Computed values

Calculations on a neutral vacancy on the Mg sublattice (VMg) (site 3 of 3) in Mg₅HfAu₆ (space group P1̄) (24-site supercell, all Δμ = 0 relative to the elemental phases) with LDA+SOC (remark: doubtful: it includes the strain energy of another functional's geometry) yield a ΔEf of 2.3 eV. Calculations on a neutral vacancy on the In sublattice (VIn) (site 3 of 5) in In₅GaP₂Sb₄ (space group Cm) (24-site supercell, all Δμ = 0 relative to the elemental phases) with SevenNet-0 (machine-learned potential) yield a ΔEf of 1.5 eV. Calculations on a neutral Ir-on-Si antisite (IrSi) (site 2 of 2) in SrCaIr₂Si₂ (space group P4mm) (24-site supercell, all Δμ = 0 relative to the elemental phases) with PBEsol yield a ΔEf of 2.6 eV. With PBEsol, we obtain for a neutral vacancy on the Pt sublattice (VPt) in TiPtNiZn (space group I4̄m2) (32-site supercell, all Δμ = 0 relative to the elemental phases) a ΔEf of 3.0 eV. Calculations on a neutral vacancy on the N sublattice (VN) (site 3 of 5) in InGa₃AlN₅ (space group R3m) (40-site supercell, all Δμ = 0 relative to the elemental phases) with MACE-MPA-0 (machine-learned potential) yield a ΔEf of 3.3 eV. Calculations on a neutral vacancy on the Fe sublattice (VFe) (site 2 of 2) in MnFe₆Ga (space group P6̄m2) (24-site supercell, all Δμ = 0 relative to the elemental phases) with MACE-MPA-0 (machine-learned potential) yield a ΔEf of 1.4 eV. With PBEsol, we obtain for a neutral vacancy on the Si sublattice (VSi) (next to 4 Si) in GeSi₂ (space group P6₃/mmc) (Si-rich environment, 36 atoms per supercell) a ΔEf of 3.1 eV. Calculations on a neutral vacancy on the C sublattice (VC) (next to 4 Si) in Sn₃Si₅C₂Ge₆ (space group P1) (32-site supercell, all Δμ = 0 relative to the elemental phases) with PBEsol (remark: doubtful) yield a ΔEf of -0.5 eV. Calculations on a neutral vacancy on the N sublattice (VN) (site 1 of 8) in Sc₂In₃Ga₃N₈ (space group Cm) (32-site supercell, all Δμ = 0 relative to the elemental phases) with AM05 (remark: doubtful: it includes the strain energy of another functional's geometry) yield a ΔEf of 2.4 eV. Calculations on a neutral Sc vacancy (site 1 of 2) in Sc6Ge2PTe3 (space group C2/m) (36-atom cell, from the pure elements) with OFR2 (remark: doubtful: it includes the strain energy of another functional's geometry) yield a ΔEf of 3.5 eV. With HSE06, we obtain for the neutral As self-interstitial (Asᵢ) in Ta₃As (space group P1) (As-rich environment, 32 atoms per supercell) (remark: doubtful: it includes the strain energy of another functional's geometry) a ΔEf of 3.7 eV. With MACE-MPA-0 (machine-learned potential), we obtain for a neutral vacancy on the Nb sublattice (VNb) in LuSi₂NbO₈ (space group I4̄) (48-site supercell, all Δμ = 0 relative to the elemental phases) a ΔEf of 15.5 eV. With r2SCAN, we obtain for a neutral Sr-on-Y antisite (SrY) (6-fold site) in SrCaY₄S₈ (space group R3m) (28-site supercell, all Δμ = 0 relative to the elemental phases) a ΔEf of 2.8 eV. With HSE06, we obtain for a neutral vacancy on the N sublattice (VN) (next to 2 Al and 2 Ga) in GaAl₃N₄ (space group P4̄m2) (32-site supercell, all Δμ = 0 relative to the elemental phases) (remark: doubtful: it includes the strain energy of another functional's geometry) a ΔEf of 5.0 eV. With HSE06, we obtain for a neutral Pt-on-Pd antisite (PtPd) (site 2 of 2) in Ba₈Pt₂Pd₃ (space group C2/m) (26-site supercell, all Δμ = 0 relative to the elemental phases) (remark: doubtful: it includes the strain energy of another functional's geometry) a ΔEf of -0.5 eV. With SevenNet-l3i5 (machine-learned potential), we obtain for a neutral vacancy on the As sublattice (VAs) (site 4 of 5) in InAl₇PAs₇ (space group Cm) (32-site supercell, all Δμ = 0 relative to the elemental phases) a ΔEf of 3.7 eV. Calculations on a neutral vacancy on the K sublattice (VK) in K₂LiSb (space group Cmcm) (32-site supercell, all Δμ = 0 relative to the elemental phases) with optPBE-vdW (remark: doubtful: it includes the strain energy of another functional's geometry) yield a ΔEf of 1.7 eV. Calculations on a neutral Pt vacancy in Zr2PtGa2 (space group P4/mbm) (30-atom cell, from the pure elements) with r²SCAN+D3(BJ)+SOC yield a ΔEf of 4.2 eV. With PET-OMat-S (machine-learned potential), we obtain for a neutral Mg vacancy in MgCrPd6 (space group P4/mmm) (32-atom cell, from the pure elements) a ΔEf of 3.1 eV. With r²SCAN+D3(BJ)-ATM, we obtain for a neutral Ga-on-Pt antisite (GaPt) (site 3 of 4) in Hf₂Pt₉Ga (space group P4/mmm) (24-site supercell, all Δμ = 0 relative to the elemental phases) a ΔEf of 1.3 eV. Calculations on a neutral Hf vacancy (12-fold site) in Hf4RhAu (space group P4/mmm) (24-atom cell, from the pure elements) with PBEsol yield a ΔEf of 3.4 eV. With PET-OMat-S (machine-learned potential), we obtain for a neutral Co-on-Sn antisite (CoSn) in MnCo₂Sn (space group P4/mmm) (32-site supercell, all Δμ = 0 relative to the elemental phases) a ΔEf of 0.6 eV. With PBEsol, we obtain for a neutral Ra vacancy in Ra2YOsO6 (space group I4/mmm) (40-atom cell, from the pure elements) (remark: not the ground state) a ΔEf of 5.0 eV. With vdW-DF2, we obtain for the neutral H interstitial (Hᵢ) in MgZr₂Pt₂ (space group P4/mbm) (30-site supercell, all Δμ = 0 relative to the elemental phases) (remark: doubtful: it includes the strain energy of another functional's geometry) a ΔEf of -0.3 eV. With r2SCAN, we obtain for a neutral Se-on-S antisite (site 3 of 3) in HgZn4S3Se2 (space group Imm2) (30-atom cell, from the pure elements) a ΔEf of 0.2 eV. Calculations on the neutral Ar interstitial (Arᵢ) in Zr₃S (space group P1) (S-rich environment, 32 atoms per supercell) with r²SCAN+D3(BJ)-ATM yield a ΔEf of 6.7 eV. Calculations on a neutral Sr vacancy (6-fold site) in Sr2Zn2Sb2O (space group P63/mmc) (42-atom cell, from the pure elements) with r2SCAN yield a ΔEf of 4.2 eV. Calculations on a neutral vacancy on the Zr sublattice (VZr) in ScZrIrAg (space group F4̄3m) (32-site supercell, all Δμ = 0 relative to the elemental phases) with PET-OMAD-S (machine-learned potential) yield a ΔEf of 1.3 eV. With MACE-MPA-0 (machine-learned potential), we obtain for a neutral vacancy on the Al sublattice (VAl) (next to 3 As and 1 P) in In₂Al₃PAs₄ (space group R3m) (40-site supercell, all Δμ = 0 relative to the elemental phases) a ΔEf of 3.2 eV. Calculations on a neutral vacancy on the Fe sublattice (VFe) (next to 11 Fe and 3 Sn) in Fe₅Sn (space group P3̄m1) (Sn-rich environment, 36 atoms per supercell) with PBEsol yield a ΔEf of 1.3 eV. With HSE06, we obtain for the neutral Ne interstitial (Neᵢ) in HfZr₆In (space group P6̄m2) (24-site supercell, all Δμ = 0 relative to the elemental phases) (remark: doubtful: it includes the strain energy of another functional's geometry) a ΔEf of 4.5 eV. Calculations on a neutral Nb-on-Se antisite (NbSe) (site 2 of 3) in a sheet of Nb₂Mo₃S₇Se₃ (30-site supercell, all Δμ = 0 relative to the elemental phases) with LDA (remark: doubtful: it includes the strain energy of another functional's geometry) yield a ΔEf of 3.4 eV.